## K6O2S (space group P-31m)
PBEsol0 results
remark: without LO-TO splitting
highest Γ-point phonon frequency: 309 cm-1